Relaxed structures from a DFT study of Sn on Sb's site in Al8SbAs7 (F-43m)

They can include metastable forms and reference structures, such as a clean host or a free molecule. Learned potentials proposed many of the starting structures, and made any amorphous part.

A periodic cell (Al64As56Sb7Sn, atomic moments summing to 0.5 μB), relaxed in r2SCAN:
128
Lattice="-11.485 0 11.485 0 11.485 11.485 -11.485 11.485 0" pbc="T T T"
Sb -5.746 5.751 0.009
As -8.603 8.603 0.04
As -5.727 2.861 2.869
As -8.604 5.735 2.878
As -2.864 5.733 2.87
As -11.47 8.595 2.881
As -5.739 8.612 2.876
Al -4.306 4.308 4.308
Al -7.168 7.172 4.313
Al -10.045 10.056 4.304
Al -12.902 12.909 4.289
As -2.863 2.86 5.722
Sb -11.482 5.747 5.743
As -5.737 5.738 5.743
Sb 0 5.748 5.747
As -14.359 8.618 5.744
As -8.611 8.613 5.733
As -2.868 8.614 5.75
Sb -17.226 11.481 5.745
As -11.482 11.482 5.737
Sb -5.745 11.487 5.741
As -8.613 14.362 5.748
As -8.61 2.865 5.754
Al -7.17 4.31 7.175
Al -9.986 7.24 7.235
Al -4.309 7.173 7.173
Al -7.237 9.99 7.233
Al -12.914 10.054 7.171
Al -10.051 12.915 7.168
Al -15.725 12.979 7.231
Al -12.978 15.723 7.229
As -11.49 2.889 8.605
As -5.743 2.865 8.61
As -8.611 5.739 8.611
As -2.872 5.734 8.605
As -14.363 5.759 8.612
As -17.228 8.624 8.621
As -11.488 8.615 8.612
As -5.739 8.612 8.609
As -0.026 8.621 8.629
As -14.353 11.48 8.612
As -8.614 11.49 8.611
As -2.89 11.492 8.601
As -11.477 14.353 8.611
As -5.755 14.361 8.615
As -8.619 17.227 8.621
As -8.648 0.012 8.656
Al -10.051 4.311 10.049
Al -7.237 7.239 9.988
Al -9.989 9.992 9.989
Al -4.312 10.056 10.043
Al -12.976 12.979 9.991
Al -15.732 15.728 9.99
Al -12.915 7.176 10.053
Al -15.792 10.059 10.058
Al -18.656 12.927 10.064
Al -7.175 12.914 10.053
Al -10.056 15.793 10.057
Al -12.929 18.64 10.053
Sn -11.514 0.069 11.51
As -14.37 2.89 11.482
As -8.588 2.899 11.479
As -11.482 5.743 11.481
Sb -5.741 5.745 11.478
As -14.352 8.617 11.481
As -8.614 8.614 11.49
As -2.898 8.583 11.463
As -17.223 11.49 11.488
Sb -11.482 11.486 11.487
As -5.74 11.483 11.482
As -14.355 14.354 11.491
As -8.613 14.354 11.481
As -11.487 17.223 11.488
Al -12.91 4.305 12.91
Al -10.054 7.174 12.916
Al -18.646 10.064 12.933
Al -7.175 10.056 12.913
Al -15.794 12.92 12.921
Al -4.298 12.913 12.905
Al -12.918 15.792 12.92
Al -10.052 18.639 12.932
Al -12.95 21.4 12.924
Al -15.724 7.238 12.982
Al -12.977 9.993 12.982
Al -21.436 12.972 12.953
Al -9.99 12.98 12.982
Al -18.712 15.748 12.983
Al -7.231 15.724 12.982
Al -15.745 18.712 12.983
As -11.475 2.869 14.345
As -14.318 22.96 14.313
As -8.61 5.757 14.361
As -11.477 8.616 14.358
As -5.749 8.619 14.357
As -20.08 11.486 14.367
As -14.354 11.492 14.359
As -8.612 11.481 14.359
As -17.222 14.362 14.358
As -11.488 14.356 14.36
As -14.358 17.221 14.357
Al -12.979 7.238 15.732
Al -15.729 9.993 15.738
Al -18.716 12.984 15.738
Al -7.233 12.978 15.735
Al -21.474 15.736 15.73
Al -9.987 15.728 15.741
Al -12.984 18.718 15.735
Al -15.721 21.48 15.717
Al -10.057 10.06 15.8
Al -12.918 12.92 15.799
Al -15.797 15.797 15.797
Al -18.661 18.668 15.803
As -8.619 8.624 17.234
As -11.487 11.49 17.234
As -14.359 14.36 17.224
As -17.23 17.231 17.228
Al -12.929 10.067 18.663
Al -10.065 12.926 18.669
Al -15.745 12.985 18.716
Al -12.986 15.744 18.719
Al -18.662 15.801 18.661
Al -21.478 18.73 18.734
Al -15.803 18.667 18.658
Al -18.735 21.485 18.74
Al -12.987 12.982 21.468
Al -15.743 15.746 21.472
Al -18.722 18.724 21.479
Al -21.48 21.427 21.517

A periodic cell (Al32As28Sb3Sn, net moment 1 μB), relaxed in HSE06 with forces of up to 0.12 eV/Å left:
64
Lattice="0 11.485 0 -11.485 0 0 0 0 11.485" pbc="T T T"
As -2.916 2.903 0.017
Sb -5.759 5.737 0.003
As -8.59 8.579 0.023
Al -4.324 1.425 1.437
Al -1.457 4.324 1.426
Al -10.069 7.169 1.44
Al -7.164 10.035 1.43
Al -9.956 1.518 1.468
Al -7.25 4.242 1.495
Al -4.264 7.226 1.498
Al -1.52 9.974 1.511
As -0.039 2.845 2.842
As -5.754 2.865 2.871
As -8.627 5.738 2.871
As -2.886 5.737 2.881
As -5.753 8.604 2.883
As -0.013 8.594 2.884
As -8.638 11.45 2.852
As -2.901 11.482 2.885
Al -7.26 1.492 4.238
Al -10.002 4.23 4.235
Al -1.455 1.411 4.312
Al -4.328 4.306 4.311
Al -7.188 7.165 4.312
Al -1.511 7.236 4.259
Al -10.081 10.037 4.314
Al -4.258 9.983 4.261
As -0.009 -0.001 5.747
As -8.633 2.861 5.742
As -2.884 2.868 5.73
As -5.755 5.739 5.743
Sb -0.014 5.736 5.74
As -8.625 8.61 5.733
Sb -5.758 11.481 5.739
As -2.876 8.616 5.764
Al -10.069 1.427 7.184
Al -4.254 1.495 7.239
Al -1.513 4.248 7.234
Al -7.19 4.305 7.167
Al -10.001 7.244 7.244
Al -4.322 7.172 7.175
Al -7.245 9.982 7.234
Al -1.436 10.059 7.191
As -8.607 0.004 8.601
As -2.87 0.003 8.631
As -5.755 2.876 8.603
As -0.01 2.885 8.6
As -8.621 5.739 8.605
As -2.881 5.753 8.611
As -5.742 8.613 8.612
As -0.007 8.634 8.643
Al -7.172 1.425 10.037
Al -1.505 1.555 10.027
Al -10.072 4.318 10.036
Al -4.268 4.26 9.985
Al -7.236 7.227 9.985
Al -9.929 9.999 10.037
Al -1.446 7.177 10.061
Al -4.317 10.049 10.058
As -8.611 2.882 11.445
As -5.751 -0.001 11.482
As -0.008 5.742 11.483
As -2.897 8.598 11.483
Sn -0.075 11.432 11.451

A periodic cell (Al32As28Sb3Sn, charge -1), relaxed in HSE06:
64
Lattice="0 11.485 0 -11.485 0 0 0 0 11.485" pbc="T T T"
As -8.613 2.877 0.005
Sb -5.745 5.745 0
Al -4.307 1.432 1.432
Al -1.436 4.303 1.43
Al -10.057 7.182 1.432
Al -7.186 10.053 1.43
Al -10.022 1.467 1.475
Al -7.24 4.249 1.491
Al -4.249 7.241 1.487
Al -1.467 10.023 1.461
As -8.609 0.001 2.877
As -2.877 0.003 2.872
As -5.74 2.873 2.872
As -0.003 2.881 2.877
As -8.617 5.75 2.872
As -2.874 5.74 2.869
As -5.75 8.615 2.869
As -0.002 8.613 2.872
Al -7.242 1.492 4.249
Al -9.997 4.247 4.25
Al -1.493 7.241 4.243
Al -4.249 9.997 4.243
Al -1.437 1.433 4.302
Al -4.313 4.311 4.308
Al -7.178 7.175 4.308
Al -10.057 10.052 4.302
Sb -5.745 0 5.739
As -0.004 0.001 5.74
As -2.878 2.872 5.734
As -5.747 5.742 5.742
Sb -0.005 5.745 5.739
As -8.616 8.611 5.734
As -2.874 8.616 5.744
As -8.62 2.869 5.751
Al -10.061 1.428 7.188
Al -4.255 1.492 7.237
Al -1.497 4.248 7.235
Al -7.182 4.307 7.177
Al -9.997 7.235 7.237
Al -4.313 7.175 7.172
Al -7.241 9.993 7.235
Al -1.436 10.053 7.18
As -2.882 0 8.604
As -5.757 2.869 8.615
As -0.011 2.876 8.607
As -8.62 5.733 8.614
As -2.877 5.749 8.611
As -5.74 8.611 8.61
As -0.003 8.607 8.605
As -8.613 11.479 8.608
Al -1.48 1.467 10.017
Al -4.255 4.247 9.992
Al -7.242 7.234 9.991
Al -10.022 10.009 10.018
Al -7.194 1.428 10.056
Al -10.061 4.295 10.055
Al -1.437 7.181 10.052
Al -4.308 10.052 10.051
Sn -11.482 0.007 11.477
As -5.745 0.001 11.483
As -2.883 2.88 11.483
As -0.003 5.742 11.483
As -8.609 8.606 11.483
As -2.878 8.612 11.48

A periodic cell (Al32As28Sb3Sn, net moment 1 μB), relaxed in HSE06:
64
Lattice="0 11.485 0 -11.485 0 0 0 0 11.485" pbc="T T T"
As -2.855 2.855 0.025
Sb -5.745 5.739 -0.001
As -2.89 8.597 0.002
Sn -11.455 11.427 0.053
Al -4.317 1.414 1.443
Al -1.434 4.327 1.444
Al -10.065 7.184 1.43
Al -7.201 10.062 1.42
Al -10.041 1.561 1.478
Al -7.236 4.255 1.495
Al -4.269 7.235 1.495
Al -1.514 9.982 1.5
As -8.643 0.012 2.851
As -5.738 2.872 2.869
As -0.021 2.907 2.9
As -2.888 5.742 2.874
As -8.618 5.755 2.865
As -5.77 8.622 2.862
As -0.009 8.601 2.881
As -2.89 11.481 2.886
Al -7.244 1.495 4.241
Al -4.269 9.988 4.248
Al -1.443 1.427 4.308
Al -9.991 4.266 4.257
Al -4.316 4.307 4.315
Al -7.182 7.176 4.307
Al -1.501 7.227 4.256
Al -10.066 10.053 4.299
As -0.005 0.001 5.736
As -8.61 2.877 5.742
As -2.874 2.867 5.743
As -5.747 5.743 5.74
Sb -0.006 5.739 5.744
As -8.618 8.618 5.727
As -2.887 8.609 5.741
Sb -5.745 11.483 5.744
Al -10.044 1.424 7.16
Al -4.246 1.492 7.245
Al -1.495 4.249 7.234
Al -7.17 4.307 7.175
Al -9.991 7.226 7.218
Al -4.316 7.168 7.176
Al -7.236 9.988 7.228
Al -1.433 10.039 7.157
As -8.606 0.003 8.593
As -11.452 2.883 8.6
As -5.748 2.862 8.621
As -8.609 5.741 8.606
As -2.874 5.74 8.616
As -5.738 8.615 8.611
As -0.02 8.583 8.577
As -2.852 11.459 8.631
Al -10.039 10.003 9.925
Al -1.474 1.53 9.958
Al -4.247 4.239 9.992
Al -7.242 7.241 9.988
Al -7.19 1.426 10.056
Al -10.044 4.324 10.058
Al -1.442 7.175 10.056
Al -4.317 10.04 10.069
As -5.75 0 11.483
As -8.606 2.891 11.478
As -0.005 5.747 11.482
As -8.64 8.63 11.471

A periodic cell (Al32As28Sb3Sn, charge +1, net moment 2 μB), relaxed in HSE06 with forces of up to 0.12 eV/Å left:
64
Lattice="0 11.485 0 -11.485 0 0 0 0 11.485" pbc="T T T"
As -5.745 0.001 -0.001
As -2.865 2.86 0.028
Sb -5.749 5.74 0.003
As -0.003 5.745 -0.001
As -8.629 8.624 0.028
Sn -0.06 11.43 0.053
Al -4.321 1.413 1.444
Al -1.438 4.33 1.434
Al -10.076 7.168 1.444
Al -7.159 10.051 1.435
Al -9.923 1.566 1.494
Al -7.238 4.25 1.502
Al -4.262 7.227 1.508
Al -1.553 9.937 1.546
As -2.899 -0.001 2.894
As -5.737 2.871 2.867
As -0.032 2.859 2.86
As -2.882 5.731 2.877
As -8.618 5.751 2.867
As -5.758 8.606 2.878
As -0.006 8.59 2.894
As -8.63 11.457 2.86
Al -7.243 1.508 4.238
Al -9.981 4.246 4.238
Al -1.449 1.413 4.316
Al -4.32 4.309 4.314
Al -7.181 7.169 4.314
Al -1.513 7.227 4.258
Al -10.075 10.039 4.315
Al -4.263 9.977 4.258
As -0.002 0.001 5.738
As -8.613 2.876 5.739
As -2.872 2.871 5.732
As -5.747 5.743 5.74
Sb -0.005 5.741 5.742
As -8.618 8.617 5.732
Sb -5.748 11.484 5.742
As -2.882 8.608 5.754
Al -10.054 1.435 7.151
Al -4.244 1.509 7.237
Al -7.174 4.316 7.167
Al -1.508 4.254 7.23
Al -9.981 7.245 7.237
Al -4.319 7.17 7.174
Al -7.235 9.981 7.23
Al -1.437 10.052 7.154
As -8.59 0.036 8.584
As -11.453 2.9 8.584
As -5.744 2.878 8.607
As -8.612 5.745 8.606
As -2.873 5.752 8.613
As -5.737 8.616 8.613
As -0.032 8.624 8.624
As -2.865 11.457 8.624
Al -1.501 1.569 9.916
Al -9.921 9.989 9.917
Al -7.155 1.435 10.046
Al -4.244 4.248 9.976
Al -10.054 4.334 10.047
Al -7.242 7.245 9.976
Al -1.448 7.168 10.07
Al -4.321 10.041 10.071
As -8.591 2.897 11.445
As -2.9 8.589 11.483

A periodic cell (Al32As28Sb3Sn, charge +3), relaxed in HSE06:
64
Lattice="0 11.485 0 -11.485 0 0 0 0 11.485" pbc="T T T"
As -2.851 2.835 0.048
Sb -5.748 5.741 0.009
As -0.008 5.745 0.002
As -8.655 8.639 0.048
As -2.911 8.578 0.005
As -5.744 11.481 0.002
Sn -0.107 11.381 0.105
Al -1.438 4.347 1.434
Al -7.142 10.051 1.434
Al -4.333 1.392 1.452
Al -9.833 1.657 1.531
Al -7.229 4.261 1.504
Al -10.097 7.156 1.453
Al -4.271 7.218 1.519
Al -1.601 9.888 1.598
As -0.053 2.837 2.849
As -8.652 11.436 2.849
As -5.735 2.87 2.859
As -2.887 5.725 2.881
As -8.618 5.755 2.859
As -5.764 8.602 2.881
As -0.01 8.577 2.907
As -2.912 11.479 2.907
Al -7.234 1.53 4.238
Al -9.96 4.255 4.238
Al -1.458 1.392 4.329
Al -4.322 4.309 4.317
Al -7.181 7.167 4.318
Al -1.525 7.217 4.265
Al -10.097 10.031 4.328
Al -4.271 9.965 4.266
As -8.611 2.878 5.737
As -2.865 2.87 5.73
As -5.744 5.745 5.739
Sb -0.015 5.74 5.742
As -8.619 8.624 5.73
Sb -5.748 11.475 5.742
As -0.008 11.481 5.739
As -2.888 8.601 5.757
Al -10.057 1.433 7.125
Al -1.44 10.05 7.135
Al -4.243 1.529 7.23
Al -7.165 4.324 7.16
Al -1.509 4.261 7.224
Al -9.96 7.246 7.23
Al -4.323 7.167 7.176
Al -7.228 9.98 7.223
As -8.573 0.068 8.567
As -11.421 2.916 8.567
As -5.744 2.877 8.607
As -8.612 5.746 8.607
As -2.866 5.753 8.614
As -5.736 8.624 8.614
As -0.055 8.635 8.645
As -2.855 11.434 8.645
Al -1.534 1.655 9.824
Al -9.834 9.955 9.823
Al -4.243 4.253 9.956
Al -7.236 7.246 9.956
Al -7.131 1.432 10.052
Al -10.057 4.358 10.052
Al -1.458 7.156 10.091
Al -4.333 10.031 10.092
As -8.574 2.915 11.416

A periodic cell (Al32As28Sb3Sn, charge +2, net moment 1 μB), relaxed in HSE06:
64
Lattice="0 11.485 0 -11.485 0 0 0 0 11.485" pbc="T T T"
As -2.888 2.879 0.033
Sb -5.751 5.738 0.002
As -0.006 5.747 0
As -8.61 8.602 0.033
As -2.908 8.582 0.005
As -5.742 11.483 0
Al -4.325 1.408 1.443
Al -1.451 4.346 1.426
Al -10.082 7.165 1.443
Al -7.142 10.039 1.427
Al -9.856 1.631 1.522
Al -7.232 4.257 1.498
Al -4.273 7.216 1.514
Al -1.575 9.915 1.574
As -0.056 2.834 2.836
As -8.653 11.433 2.837
As -5.743 2.866 2.86
As -8.623 5.747 2.859
As -2.885 5.732 2.885
As -5.757 8.604 2.885
As -0.01 8.581 2.898
As -2.908 11.479 2.898
Al -7.241 1.515 4.238
Al -9.974 4.248 4.237
Al -1.459 1.394 4.324
Al -4.325 4.307 4.314
Al -7.182 7.165 4.315
Al -1.517 7.226 4.269
Al -10.095 10.031 4.324
Al -4.263 9.972 4.269
As -8.621 2.869 5.734
As -2.869 2.87 5.729
As -5.744 5.745 5.739
Sb -0.012 5.739 5.741
As -8.619 8.62 5.729
Sb -5.75 11.477 5.74
As -0.007 11.483 5.743
As -2.877 8.611 5.765
Al -10.06 1.43 7.148
Al -4.24 1.518 7.238
Al -7.172 4.318 7.157
Al -1.509 4.26 7.226
Al -4.319 7.171 7.177
Al -9.971 7.25 7.238
Al -7.229 9.98 7.226
Al -1.432 10.057 7.164
As -8.579 0.044 8.576
As -11.446 2.91 8.576
As -5.744 2.881 8.601
As -8.609 5.746 8.601
As -2.868 5.756 8.613
As -5.734 8.621 8.612
As -0.028 8.644 8.653
As -2.847 11.461 8.652
Al -1.507 1.641 9.925
Al -9.846 9.983 9.926
Al -7.136 1.427 10.038
Al -4.255 4.265 9.97
Al -10.062 4.353 10.038
Al -7.225 7.234 9.97
Al -1.451 7.168 10.08
Al -4.322 10.038 10.079
As -8.587 2.902 11.414
Sn -0.131 11.361 11.481

A periodic cell (Al32As28Sb3Sn, net moment 1 μB), relaxed in DD-RSH-CAM with forces of up to 0.13 eV/Å left:
64
Lattice="0 11.485 0 -11.485 0 0 0 0 11.485" pbc="T T T"
As -2.917 2.904 0.017
Sb -5.759 5.737 0.003
As -8.589 8.578 0.023
Al -4.324 1.425 1.437
Al -1.457 4.324 1.426
Al -10.069 7.169 1.439
Al -7.163 10.035 1.431
Al -9.955 1.519 1.47
Al -7.25 4.242 1.495
Al -4.265 7.226 1.498
Al -1.522 9.972 1.513
As -0.039 2.846 2.843
As -5.753 2.865 2.871
As -8.627 5.738 2.871
As -2.886 5.737 2.882
As -5.753 8.603 2.883
As -0.012 8.594 2.885
As -8.637 11.45 2.853
As -2.901 11.482 2.885
Al -7.26 1.492 4.238
Al -10.001 4.231 4.235
Al -1.455 1.411 4.312
Al -4.328 4.306 4.311
Al -7.188 7.165 4.312
Al -1.511 7.236 4.259
Al -10.081 10.037 4.314
Al -4.258 9.982 4.261
As -0.009 -0.001 5.747
As -8.633 2.861 5.743
As -2.883 2.868 5.729
As -5.755 5.739 5.743
Sb -0.014 5.735 5.739
As -8.625 8.61 5.733
Sb -5.758 11.48 5.739
As -2.876 8.616 5.765
Al -10.069 1.427 7.185
Al -4.254 1.496 7.238
Al -1.514 4.248 7.234
Al -7.191 4.305 7.167
Al -10 7.244 7.243
Al -4.323 7.172 7.175
Al -7.245 9.982 7.234
Al -1.436 10.059 7.191
As -8.606 0.004 8.601
As -2.872 0.003 8.63
As -5.756 2.876 8.603
As -0.01 2.886 8.6
As -8.621 5.739 8.605
As -2.881 5.754 8.611
As -5.742 8.613 8.612
As -0.007 8.632 8.642
Al -7.172 1.425 10.037
Al -1.508 1.557 10.024
Al -10.072 4.318 10.036
Al -4.269 4.26 9.984
Al -7.235 7.226 9.985
Al -9.927 9.996 10.034
Al -1.446 7.177 10.061
Al -4.317 10.049 10.058
As -8.61 2.882 11.445
As -5.751 -0.001 11.482
As -0.008 5.742 11.483
As -2.897 8.597 11.483
Sn -0.074 11.434 11.452

A periodic cell (Al32As28Sb3Sn, charge -1), relaxed in DD-RSH-CAM:
64
Lattice="0 11.485 0 -11.485 0 0 0 0 11.485" pbc="T T T"
As -8.612 2.877 0.005
Sb -5.745 5.745 0
Al -4.307 1.433 1.432
Al -1.436 4.304 1.431
Al -10.057 7.182 1.432
Al -7.185 10.053 1.43
Al -10.018 1.47 1.479
Al -7.24 4.249 1.492
Al -4.249 7.241 1.487
Al -1.47 10.02 1.464
As -8.608 0 2.878
As -2.877 0.003 2.873
As -5.739 2.873 2.872
As -0.003 2.882 2.878
As -8.617 5.75 2.872
As -2.874 5.74 2.869
As -5.75 8.615 2.869
As -0.002 8.612 2.873
Al -7.242 1.493 4.25
Al -1.493 7.241 4.243
Al -4.249 9.997 4.243
Al -1.437 1.433 4.302
Al -9.997 4.248 4.25
Al -4.313 4.311 4.308
Al -7.178 7.175 4.308
Al -10.057 10.052 4.303
Sb -5.745 -0.001 5.739
As -0.004 0.001 5.74
As -2.878 2.873 5.734
As -5.747 5.742 5.742
Sb -0.005 5.745 5.739
As -8.616 8.611 5.734
As -2.875 8.616 5.744
As -8.62 2.87 5.752
Al -10.061 1.428 7.188
Al -4.256 1.492 7.236
Al -1.497 4.249 7.235
Al -7.182 4.307 7.177
Al -9.997 7.234 7.236
Al -4.313 7.175 7.172
Al -7.241 9.993 7.235
Al -1.436 10.052 7.18
As -2.884 0 8.602
As -5.757 2.869 8.615
As -0.011 2.876 8.607
As -8.62 5.733 8.614
As -2.877 5.749 8.611
As -5.74 8.612 8.61
As -0.004 8.605 8.604
As -8.613 11.479 8.607
Al -1.485 1.47 10.013
Al -4.256 4.248 9.992
Al -7.241 7.234 9.991
Al -10.019 10.005 10.014
Al -7.194 1.428 10.056
Al -10.061 4.295 10.055
Al -1.437 7.181 10.052
Al -4.308 10.052 10.051
Sn -11.482 0.008 11.476
As -5.745 0.001 11.483
As -2.884 2.881 11.483
As -0.003 5.743 11.483
As -8.608 8.605 11.483
As -2.878 8.611 11.48

A periodic cell (Al32As28Sb3Sn, net moment 1 μB), relaxed in DD-RSH-CAM:
64
Lattice="0 11.485 0 -11.485 0 0 0 0 11.485" pbc="T T T"
As -2.856 2.855 0.025
Sb -5.745 5.739 0
As -2.89 8.597 0.002
Sn -11.455 11.428 0.052
Al -4.318 1.414 1.443
Al -1.435 4.328 1.444
Al -10.065 7.184 1.43
Al -7.201 10.062 1.42
Al -10.039 1.563 1.48
Al -7.236 4.255 1.495
Al -4.269 7.236 1.496
Al -1.515 9.981 1.502
As -8.643 0.011 2.851
As -5.738 2.872 2.869
As -0.021 2.907 2.901
As -2.888 5.743 2.874
As -8.618 5.756 2.864
As -5.771 8.622 2.862
As -0.008 8.601 2.881
As -2.89 11.481 2.886
Al -7.244 1.496 4.241
Al -4.269 9.988 4.247
Al -1.443 1.427 4.308
Al -9.991 4.266 4.257
Al -4.316 4.307 4.316
Al -7.182 7.176 4.307
Al -1.501 7.228 4.256
Al -10.066 10.053 4.299
As -0.005 0.001 5.736
As -8.61 2.877 5.742
As -2.873 2.867 5.743
As -5.747 5.743 5.74
Sb -0.006 5.739 5.744
As -8.618 8.618 5.727
As -2.887 8.61 5.741
Sb -5.745 11.483 5.744
Al -10.044 1.424 7.16
Al -4.246 1.492 7.245
Al -1.495 4.249 7.234
Al -7.17 4.307 7.175
Al -9.991 7.226 7.218
Al -4.316 7.168 7.176
Al -7.237 9.988 7.228
Al -1.433 10.039 7.156
As -8.605 0.004 8.593
As -11.452 2.883 8.6
As -5.748 2.862 8.621
As -8.609 5.74 8.606
As -2.873 5.74 8.616
As -5.738 8.615 8.611
As -0.02 8.582 8.576
As -2.853 11.459 8.631
Al -10.037 10.001 9.924
Al -1.476 1.531 9.957
Al -4.247 4.239 9.991
Al -7.242 7.241 9.987
Al -7.19 1.425 10.057
Al -10.044 4.324 10.059
Al -1.442 7.175 10.056
Al -4.318 10.04 10.069
As -5.75 0 11.483
As -8.605 2.891 11.478
As -0.005 5.747 11.482
As -8.64 8.629 11.472

A periodic cell (Al32As28Sb3Sn, charge +1, net moment 2 μB), relaxed in DD-RSH-CAM with forces of up to 0.12 eV/Å left:
64
Lattice="0 11.485 0 -11.485 0 0 0 0 11.485" pbc="T T T"
As -5.745 0.001 -0.001
As -2.867 2.861 0.028
Sb -5.749 5.74 0.004
As -0.003 5.744 -0.001
As -8.628 8.623 0.028
Sn -0.059 11.432 0.051
Al -4.321 1.413 1.444
Al -1.438 4.329 1.434
Al -10.076 7.168 1.444
Al -7.16 10.051 1.435
Al -9.922 1.566 1.495
Al -7.239 4.25 1.502
Al -4.262 7.227 1.509
Al -1.553 9.936 1.547
As -2.899 -0.001 2.895
As -5.737 2.871 2.867
As -0.032 2.86 2.861
As -2.882 5.73 2.877
As -8.618 5.752 2.867
As -5.758 8.606 2.878
As -0.006 8.59 2.894
As -8.629 11.457 2.861
Al -7.243 1.509 4.238
Al -9.981 4.246 4.238
Al -1.448 1.413 4.315
Al -4.32 4.309 4.314
Al -7.181 7.169 4.314
Al -1.513 7.227 4.258
Al -10.076 10.04 4.315
Al -4.263 9.976 4.258
As -0.002 0.001 5.738
As -8.613 2.876 5.74
As -2.872 2.871 5.731
As -5.747 5.743 5.74
Sb -0.006 5.74 5.742
As -8.618 8.617 5.732
Sb -5.748 11.483 5.742
As -2.882 8.608 5.754
Al -10.054 1.435 7.151
Al -4.244 1.509 7.237
Al -7.174 4.316 7.167
Al -1.509 4.254 7.23
Al -9.98 7.245 7.237
Al -4.32 7.17 7.174
Al -7.235 9.981 7.231
Al -1.437 10.052 7.155
As -8.59 0.036 8.584
As -11.453 2.9 8.584
As -5.745 2.878 8.606
As -8.612 5.744 8.606
As -2.872 5.753 8.613
As -5.737 8.617 8.613
As -0.032 8.623 8.623
As -2.866 11.457 8.623
Al -1.502 1.569 9.916
Al -9.92 9.988 9.916
Al -7.155 1.435 10.047
Al -4.244 4.248 9.975
Al -10.054 4.334 10.047
Al -7.242 7.245 9.975
Al -1.447 7.168 10.071
Al -4.321 10.041 10.071
As -8.591 2.897 11.445
As -2.9 8.589 11.483

A periodic cell (Al32As28Sb3Sn, charge +3), relaxed in DD-RSH-CAM:
64
Lattice="0 11.485 0 -11.485 0 0 0 0 11.485" pbc="T T T"
As -2.852 2.836 0.049
Sb -5.748 5.741 0.009
As -0.008 5.745 0.002
As -8.654 8.637 0.049
As -2.91 8.578 0.004
As -5.745 11.481 0.002
Sn -0.104 11.384 0.102
Al -1.438 4.346 1.434
Al -7.143 10.051 1.434
Al -4.333 1.392 1.452
Al -9.835 1.655 1.531
Al -7.23 4.259 1.504
Al -10.097 7.157 1.452
Al -4.269 7.22 1.52
Al -1.599 9.89 1.596
As -0.054 2.838 2.851
As -5.734 2.87 2.859
As -2.887 5.725 2.881
As -8.618 5.755 2.859
As -5.764 8.602 2.881
As -0.009 8.578 2.906
As -8.651 11.435 2.85
As -2.911 11.48 2.907
Al -7.235 1.53 4.237
Al -9.959 4.254 4.237
Al -1.457 1.393 4.328
Al -4.323 4.309 4.318
Al -7.181 7.167 4.318
Al -1.525 7.219 4.264
Al -10.097 10.032 4.328
Al -4.27 9.965 4.264
As -8.611 2.878 5.738
As -2.865 2.87 5.729
As -5.744 5.745 5.739
Sb -0.016 5.741 5.742
As -8.619 8.624 5.729
Sb -5.748 11.474 5.741
As -0.007 11.481 5.74
As -2.888 8.601 5.757
Al -10.057 1.432 7.126
Al -1.44 10.05 7.135
Al -4.242 1.529 7.231
Al -7.165 4.324 7.16
Al -1.509 4.259 7.225
Al -9.96 7.247 7.231
Al -4.323 7.166 7.176
Al -7.229 9.98 7.225
As -8.573 0.068 8.567
As -11.421 2.916 8.568
As -5.744 2.877 8.607
As -8.612 5.745 8.607
As -2.866 5.754 8.614
As -5.735 8.624 8.614
As -0.056 8.633 8.643
As -2.856 11.434 8.644
Al -1.534 1.652 9.826
Al -9.837 9.956 9.826
Al -4.242 4.252 9.955
Al -7.237 7.248 9.955
Al -7.132 1.432 10.052
Al -10.058 4.357 10.053
Al -1.458 7.156 10.091
Al -4.333 10.031 10.091
As -8.574 2.915 11.417

A periodic cell (Al32As28Sb3Sn, charge +2, net moment 1 μB), relaxed in DD-RSH-CAM with forces of up to 0.13 eV/Å left:
64
Lattice="0 11.485 0 -11.485 0 0 0 0 11.485" pbc="T T T"
As -2.891 2.881 0.038
Sb -5.749 5.74 0.003
As -0.004 5.745 -0.001
As -8.609 8.599 0.039
Sn -0.116 11.376 0.007
Al -4.327 1.41 1.445
Al -1.45 4.348 1.428
Al -10.08 7.162 1.445
Al -7.14 10.039 1.429
Al -9.866 1.62 1.514
Al -7.236 4.253 1.503
Al -4.264 7.225 1.516
Al -1.575 9.914 1.574
As -0.059 2.839 2.839
As -8.649 11.43 2.84
As -2.907 0 2.897
As -5.741 2.869 2.863
As -8.62 5.748 2.863
As -2.887 5.732 2.886
As -5.756 8.602 2.887
As -0.005 8.582 2.897
Al -7.246 1.521 4.233
Al -9.968 4.243 4.232
Al -1.457 1.397 4.324
Al -4.325 4.309 4.315
Al -7.18 7.165 4.315
Al -1.52 7.235 4.262
Al -10.092 10.032 4.324
Al -4.254 9.969 4.263
As -0.004 0 5.743
As -8.62 2.869 5.737
As -2.871 2.871 5.726
As -5.747 5.742 5.739
Sb -0.015 5.739 5.739
As -8.619 8.618 5.726
Sb -5.75 11.474 5.739
As -2.879 8.61 5.767
Al -10.059 1.431 7.151
Al -4.233 1.523 7.242
Al -7.173 4.317 7.158
Al -1.514 4.254 7.231
Al -4.321 7.169 7.174
Al -9.966 7.256 7.243
Al -7.235 9.975 7.231
Al -1.432 10.058 7.162
As -8.579 0.043 8.576
As -11.447 2.909 8.576
As -5.746 2.881 8.599
As -8.609 5.743 8.6
As -2.871 5.758 8.61
As -5.732 8.618 8.61
As -0.035 8.638 8.648
As -2.853 11.454 8.647
Al -1.511 1.636 9.927
Al -9.852 9.98 9.927
Al -7.139 1.43 10.038
Al -10.06 4.349 10.038
Al -4.248 4.26 9.964
Al -7.23 7.241 9.964
Al -1.451 7.164 10.079
Al -4.325 10.039 10.079
As -8.586 2.903 11.417
As -5.744 0 11.484
As -2.906 8.584 11.483
